Calculated properties

## Ge5C (P2/m, #10)
DFT-PBEsol results
E_form: 0.4 eV atom⁻¹

## Ba2SrTi3O9 (Cmmm, #65)
MACE-MPA-0 (machine-learned potential) results
E_form: -3.2 eV atom⁻¹

## ZrMo3N4 (Cmmm, #65)
PET-OMat-S (machine-learned potential) results
E_form: -0.6 eV atom⁻¹

## V12Co8In3C6 (Fm-3m, #225)
DFT-PBE results
E_form: -0.1 eV atom⁻¹